HgBe3S2Se2 (space group Cmm2, orthorhombic)
functional: r2SCAN-L
mean atomic volume: 18.6 Å³ per atom